formula & symmetry & system & theory & result & expt. \\
\hline
Al₄HfTiO₁₀ & Amm2, #38 & - & r2SCAN meta-GGA & hole mass (harmonic mean over directions) 1.071 m_e & - \\
Ga₂NCl & Pmn2₁, #31 & - & HSE06@PBE & calculated band gap 2.6 eV & - \\
ceria (CeO2) & Fm-3m & +1% biaxial strain in the (001) plane, other dimensions held & GGA-PBEsol & calculated band gap 1.9 eV & unstrained CeO2 (Fm-3m): band gap 3.2 eV (approximate value) \\
C15 ZrMn₂ & Fd-3m, #227 & AFM stacking of FM (001) layers & r2SCAN meta-GGA & magnetic moment 0.0 μB/atom & - \\
LaBiAl₂O₆ & I-42m, #121 & - & DFT-LDA & volume 10 Å³/atom & - \\
AlSn & P-6m2, #187 & uniaxially strained by -3% along [0001] & GGA-PBE & lowest optical phonon at the zone centre (negative if imaginary) 116.3 cm⁻¹ & - \\
SnGe₃Te₄ & Pm, #6 & ε_biax = -2% in the (001) plane & rev-vdW-DF2 & volume 28 Å³/atom & - \\
Co₂AgTi & P-6m2, #187 & - & GGA-PBE & resistivity times mean free path, ρλ (mean over directions) 9.733 10⁻¹⁶ Ω m²; resistivity times mean free path, ρλ (in the basal plane) 8.133 10⁻¹⁶ Ω m²; resistivity times mean free path, ρλ (along c) 16.05 10⁻¹⁶ Ω m² & - \\